First-principles data

ScTi2Nb (space group P4/mmm) | r²SCAN | ρλ along the worst axis 14.6 ×10⁻¹⁶ Ω m²
tetragonal ErAgTe2 (space group P-421m) | r²SCAN+rVV10 | normalized first moment of the occupied Te 5p projected density of states about the VBM -2.70 eV
orthorhombic Sc6Rh5Si (space group Cmmm) | r²SCAN | ε_2^inter(3 eV) 8.6 | ε_2^inter(5 eV) 13
Sr4Ag2Ga (space group R-3m) | r²SCAN | Re ε_r at 633 nm wavelength -8.4 | Im(ε) at 633 nm 6.8